DFT results

BaMg4SiAs2 in P4/mmm
functional: HSE06
calculated minimum direct band gap: 0.84 eV

rhombohedral YRbSe₂ in R3̄m, no. 166
functional: r2SCAN+rVV10
volumetric mass density: 4.56 g cm⁻³
energy above the lowest-energy combination of other phases: -172 meV/atom
cohesion energy: 4.68 eV atom⁻¹

orthorhombic FeMnTi in Cmcm, no. 63
functional: r2SCAN
maximum local magnetic moment: 2.54 Bohr magnetons
magnetic polarization J: 0.91 T
unsigned degree of spin polarisation at EF: 55 %

monoclinic FeRb₂F₆ in C2/m, no. 12
functional: r2SCAN+U
remark: the magnetic order is undecided
magnetization M: 0.4 μ_B/atom

triclinic LiHSO₄ (lithium hydrogen sulfate) in P1, no. 1
functional: r2SCAN+rVV10
volumetric mass density: 2.01 g cm⁻³
energy above the lowest-energy combination of other phases: 30 meV/atom
cohesion energy: 4.27 eV atom⁻¹
measured: LiHSO4 (P21/c): density 2.123 g/cm³ (given as specific gravity)

MnV2N3 in R-3m
functional: PBE
formation energy per atom: -0.8 eV atom⁻¹

monoclinic MoFe₂K₂O₅ in C2, no. 5
functional: r2SCAN+U
formation energy per atom: -1.6 eV atom⁻¹

monoclinic LiAgO₂H₂ in C2, no. 5
functional: HSE06
calculated minimum direct band gap: 4.90 eV
volumetric mass density: 3.76 g cm⁻³
energy above the lowest-energy combination of other phases: 16 meV/atom

LuTiO3Cl in C2/m
functional: PBE
formation energy per atom: -3.1 eV atom⁻¹

B19 WIr in Pmma
functional: PBE
magnetization M: 0.0 μ_B/atom

rock salt strontium oxide in Fm3̄m, no. 225
functional: AFQMC on cohesion (against r2SCAN+rVV10)
AFQMC correction to the cohesive energy: -0.23 eV atom⁻¹

cubic AlWCo₂ in Fm3̄m, no. 225
functional: r2SCAN
volumetric mass density: 10.83 g cm⁻³
cohesion energy: 5.45 eV atom⁻¹
N(EF): 0.44 per eV per atom